DFT results

With r²SCAN, we obtain for substitutional W on the Cr site in Ir5Cr (Cmmm) (1 in 6) an electronic DOS in a window of about ±0.4 eV centered on the Fermi energy of 0.773 states/eV per atom, a DOS spin polarization near EF of 20.43 %, a total magnetization of the cell of 6.262 μ_B and a maximum site-projected spin moment of 2.271 μ_B.
Calculations on substitutional Lu on the Y site (14-fold site) in IrY4Mg3 (P4/mmm) (1 in 16) with MS-B86bl yield an electronic DOS in a window of about ±0.4 eV centered on the Fermi energy of 0.782 states/eV per atom.
Calculations on AmSb (R-3m) with PBEsol+SOC yield an electronic DOS in a window of about ±0.4 eV centered on the Fermi energy of 1.986 states/eV per atom, a maximum site-projected spin moment of 5.951 μ_B and a maximum absolute site-resolved orbital moment m_orb of 1.081 μ_B.
Calculations on a neutral Al vacancy defect (next to 6 Al, 2 Cu, 3 Mo and 1 W) in ordered W0.5Mo1.5CuAl5 (Cmmm) (32-atom cell) with r²SCAN yield an electronic DOS in a window of about ±0.4 eV centered on the Fermi energy of 0.427 states/eV per atom.
Calculations on AgAu8Pd2 (C2/m) with optB88-vdW yield an electronic DOS in a window of about ±0.4 eV centered on the Fermi energy of 0.307 states/eV per atom.
Calculations on Ga substituting for Zn in ZnInGeAs3 (Cm) (1 in 6) with HSE06 yield an electronic DOS in a window of about ±0.4 eV centered on the Fermi energy of 0.072 states/eV per atom.
With MS-B86bl, we obtain for Zn2AgHf2 (P4/mbm) an electronic DOS in a window of about ±0.4 eV centered on the Fermi energy of 0.599 states/eV per atom.
With r²SCAN, we obtain for a neutral Ge vacancy (site 1 of 6) in Sn5Ge6Si5 (P3m1) (64-atom cell) an electronic DOS in a window of about ±0.4 eV centered on the Fermi energy of 0.135 states/eV per atom.
With HSE06, we obtain for Ta3Ba2NaO9 (P-3m1) an electronic DOS in a window of about ±0.4 eV centered on the Fermi energy of 0.171 states/eV per atom.
Calculations on Nb2TaN3 (P-3m1) with r²SCAN yield an electronic DOS in a window of about ±0.4 eV centered on the Fermi energy of 0.183 states/eV per atom.
With rMS-RPBEl, we obtain for famatinite (Cu3SbS4) an electronic DOS in a window of about ±0.4 eV centered on the Fermi energy of 0.251 states/eV per atom.
Calculations on Zn substituting for Pt in La4Pt (I4/m) (1 in 5) with PBEsol yield an electronic DOS in a window of about ±0.4 eV centered on the Fermi energy of 1.285 states/eV per atom.
Calculations on a neutral Bi vacancy defect (next to 8 Bi and 4 La) in Bi6LaCa (P4/mmm) (32-atom cell) with LDA yield an electronic DOS in a window of about ±0.4 eV centered on the Fermi energy of 0.574 states/eV per atom.
With r²SCAN, we obtain for a neutral Mg vacancy defect (4-fold site) in V2MgO4 (R3m) (28-atom cell) an electronic DOS in a window of about ±0.4 eV centered on the Fermi energy of 0.359 states/eV per atom, a DOS spin polarization near EF of 99.88 %, a total magnetization of the cell of 14 μ_B and a maximum site-projected spin moment of 1.857 μ_B.
Calculations on substitutional Cd on the Si site in C54-TiSi2 (25% Cd) with LDA yield an electronic DOS in a window of about ±0.4 eV centered on the Fermi energy of 0.740 states/eV per atom.
Calculations on GaPtMo6 (Pm-3) with HSE06 yield an electronic DOS in a window of about ±0.4 eV centered on the Fermi energy of 0.485 states/eV per atom.
With PBEsol, we obtain for substitutional Y on the Sc site (6-fold site) in Sc7Cl12 (R-3) (1 in 14) an electronic DOS in a window of about ±0.4 eV centered on the Fermi energy of 0.698 states/eV per atom.
With PBEsol, we obtain for substitutional Cr on the Mn site in Fe3Mn (P4/mmm) (12.5% Cr) (remark: doubtful) an electronic DOS in a window of about ±0.4 eV centered on the Fermi energy of 1.054 states/eV per atom, a DOS spin polarization near EF of 38.01 %, a total magnetization of the cell of 56.31 μ_B and a maximum site-projected spin moment of 2.366 μ_B.
With rev-vdW-DF2, we obtain for substitutional Au on the Ag site in Ag2MgBa3 (P4/mmm) (1 in 8) an electronic DOS in a window of about ±0.4 eV centered on the Fermi energy of 0.905 states/eV per atom.
With PBEsol, we obtain for Cu2Ru6Ti7Ta (Cm) (close pair) an electronic DOS in a window of about ±0.4 eV centered on the Fermi energy of 0.561 states/eV per atom and a binding energy Eb of the defect pair (negative for attraction) of 0.050 eV.
With SOGGA, we obtain for YRuAl11 (C2/m) an electronic DOS in a window of about ±0.4 eV centered on the Fermi energy of 0.419 states/eV per atom.
Calculations on substitutional Ag on the Ni site (6-fold site) in AlNiHf (P-62m) (1 in 9) with MGGAC yield an electronic DOS in a window of about ±0.4 eV centered on the Fermi energy of 0.396 states/eV per atom.
Calculations on Sn substituting for Zr (site 1 of 2) in Zr4C2TeSe (P-6m2) (1 in 16) with r²SCAN+SOC yield an electronic DOS in a window of about ±0.4 eV centered on the Fermi energy of 0.286 states/eV per atom.
Calculations on Ni2CaO5 (Pmmn) with vdW-DF-C09 yield an electronic DOS in a window of about ±0.4 eV centered on the Fermi energy of 0.536 states/eV per atom, a DOS spin polarization near EF of -16.16 % and a maximum site-projected spin moment of 0.536 μ_B.
Calculations on substitutional Sn on the Cu site in CuSrO2 (Cmcm) (1 in 8) with HSE06 (remark: doubtful: the cell isn't fully relaxed) yield an electronic DOS in a window of about ±0.4 eV centered on the Fermi energy of 0.108 states/eV per atom.
Calculations on a neutral Cl vacancy in TmBi2O4Cl (P4/mmm) (32-atom cell) with PBEsol yield an electronic DOS in a window of about ±0.4 eV centered on the Fermi energy of 0.724 states/eV per atom, a DOS spin polarization near EF of -96.96 %, a total magnetization of the cell of 7.141 μ_B and a maximum site-projected spin moment of 1.713 μ_B.
Calculations on Ge substituting for Sn in AgGaSn2 (P4/mmm) (12.5% Ge) with r²SCAN (remark: doubtful) yield an electronic DOS in a window of about ±0.4 eV centered on the Fermi energy of 0.336 states/eV per atom.
With HSEsol, we obtain for a neutral P vacancy defect in ScBaP2O8 (P-3m1) (36-atom cell) an electronic DOS in a window of about ±0.4 eV centered on the Fermi energy of 0.280 states/eV per atom.
With r²SCAN+rVV10, we obtain for ordered TiPdNiIn0.5Al0.5 (P-4m2) an electronic DOS in a window of about ±0.4 eV centered on the Fermi energy of 0.721 states/eV per atom.
With r²SCAN, we obtain for Mo3W2Ta4 (P-3m1) an electronic DOS in a window of about ±0.4 eV centered on the Fermi energy of 0.602 states/eV per atom.
With r²SCAN, we obtain for a neutral vanadium vacancy defect in Mo6V (R-3m) (28-atom cell) an electronic DOS in a window of about ±0.4 eV centered on the Fermi energy of 0.618 states/eV per atom.
With r²SCAN, we obtain for substitutional Ag on the Ir site (site 2 of 3) in CoRh4Ir5 (P4/mmm) (10% Ag) an electronic DOS in a window of about ±0.4 eV centered on the Fermi energy of 1.090 states/eV per atom, a DOS spin polarization near EF of -4.44 %, a total magnetization of the cell of 5.462 μ_B and a maximum site-projected spin moment of 2.067 μ_B.